DFT results

Q: What does r²SCAN give for Ga at the [11̄00](112̄1) STGB in hcp Ru (tilt axis [11̄00], boundary plane (112̄1)) (substituting for Ru 1.9 Å from the boundary plane, one solute atom per 0.84 nm²) (remark: this method missed its lab check)?
A: The E_seg vs. substitutional solute in bulk Ru (E_seg < 0: segregation favored) is -0.34 eV.